DFT results

Within AM05, Al1 Co2 Ta1 (space group P4/mmm) is found to have a density of states within about 0.2 eV of the Fermi level of 0.727 states/eV per atom and a mean Fermi velocity of 3.693 10⁵ m/s.